Calculated properties

Formula, Symmetry, System, Method, Remark, Defect formation energy [eV]
hexagonal SrPtGa, #187, "neutral carbon interstitial, 24-atom supercell, referenced to the pure elements", DFT-r2SCAN, doubtful, 2.25
tetragonal BaAuIn3, #107, "neutral gold interstitial, 25-atom supercell, referenced to the pure elements", DFT-PBEsol, -, 0.64